First-principles data

BiSbS2I2 (Pmn21), sheet, 2 layers / PBE+D4 / calculated min. direct gap: 1.525 eV